{"compound": "Pca2₁ Hf0.5Zr0.5O2 with 18.8% Fe on cation sites, compensated by vacancies on 4.69% of O sites", "system": "stress-free, one quasi-random Hf13Zr13Fe6O61 cell, uniform polarization reversal through the tetragonal structure", "method": "r2SCAN+rVV10", "remark": "this method missed its lab check; an electronic state is unsure; the tetragonal structure is no minimum here, so the path may pass by others; real films switch at far lower fields", "intrinsic coercive field from the path's steepest slope (forward) [MV/cm]": 12.2, "intrinsic coercive field from the path's steepest slope (backward) [MV/cm]": 8.8}
{"compound": "Pca2₁ HfO2 with 3.12% Mg on cation sites, compensated by vacancies on 1.56% of O sites", "system": "stress-free, one quasi-random Hf31MgO63 cell, uniform polarization reversal with the polar and spacer layers swapping roles", "method": "DFT (r2SCAN)", "remark": "the same calculation in r2SCAN+rVV10 missed its lab check; another path to the same state is lower; real films switch at far lower fields", "intrinsic coercive field from the path's steepest slope (forward) [MV/cm]": 18.2, "intrinsic coercive field from the path's steepest slope (backward) [MV/cm]": 15.1}
{"compound": "wurtzite GaN in which Zn replaces 8.33% of the cations and O replaces 8.33% of the anions", "system": "stress-free, one quasi-random Ga44Zn4N44O4 cell, uniform polarization reversal through the layered hexagonal structure", "method": "DFT (PBEsol)", "remark": "the same calculation in r2SCAN+rVV10 missed its lab check; real films switch at far lower fields", "intrinsic coercive field from the path's steepest slope (forward) [MV/cm]": 37.2, "intrinsic coercive field from the path's steepest slope (backward) [MV/cm]": 37.4}
{"compound": "Ti-substituted Pca2₁ Hf0.5Zr0.5O2, 6.25% of cation sites", "system": "(111) film at 0% biaxial strain, one quasi-random Hf15Zr15Ti2O64 cell, uniform polarization reversal with oxygen crossing the cation planes, through Pbcm", "method": "DFT (r2SCAN)", "remark": "the same calculation in r2SCAN+rVV10 missed its lab check; real films switch at far lower fields", "intrinsic coercive field from the path's steepest slope (forward) [MV/cm]": 15.1, "intrinsic coercive field from the path's steepest slope (backward) [MV/cm]": 15.7}
{"compound": "Pca21-phase ZrO2 doped with 6.25% Y and 3.12% Ge (cation-site basis) and containing 1.56% compensating O vacancies (O-site basis)", "system": "stress-free, one quasi-random Zr29Y2GeO63 cell, uniform polarization reversal with oxygen crossing the cation planes, through Pbcm", "method": "DFT-LDA", "remark": "the same calculation in r2SCAN+rVV10 missed its lab check; real films switch at far lower fields", "intrinsic coercive field from the path's steepest slope (forward) [MV/cm]": 18.0, "intrinsic coercive field from the path's steepest slope (backward) [MV/cm]": 16.4}
{"compound": "Ge-substituted Pca2₁ Hf0.5Zr0.5O2, 6.25% of cation sites", "system": "(001) film at -2% biaxial strain, one quasi-random Hf15Zr15Ge2O64 cell, uniform polarization reversal with oxygen crossing the cation planes, through Pbcm", "method": "DFT (r2SCAN)", "remark": "the same calculation in r2SCAN+rVV10 missed its lab check; real films switch at far lower fields", "intrinsic coercive field from the path's steepest slope (forward) [MV/cm]": 15.3, "intrinsic coercive field from the path's steepest slope (backward) [MV/cm]": 15.8}
{"compound": "polar orthorhombic (Pca21) Hf0.5Zr0.5O2 with Sb on 12.5% of the cation sites and compensating vacancies on 3.12% of the O sites", "system": "stress-free, one quasi-random Hf14Zr14Sb4O62 cell, uniform polarization reversal with oxygen crossing the cation planes, through Pbcm", "method": "DFT (PBEsol)", "remark": "the same calculation in r2SCAN+rVV10 missed its lab check; real films switch at far lower fields", "intrinsic coercive field from the path's steepest slope (forward) [MV/cm]": 17.3, "intrinsic coercive field from the path's steepest slope (backward) [MV/cm]": 13.6}
{"compound": "Pca2₁ Hf0.5Zr0.5O2 with 3.12% Mg on cation sites, compensated by vacancies on 1.56% of O sites", "system": "(111) film at -1% biaxial strain, one quasi-random Zr16Hf15MgO63 cell, uniform polarization reversal with the polar and spacer layers swapping roles", "method": "DFT-LDA", "remark": "the same calculation in r2SCAN+rVV10 missed its lab check; real films switch at far lower fields", "intrinsic coercive field from the path's steepest slope (forward) [MV/cm]": 10.5, "intrinsic coercive field from the path's steepest slope (backward) [MV/cm]": 8.7}